HISS gives LiCo2GaO4 (No. 121) (remark: not the ground state) a theoretical band gap of 3.97 eV.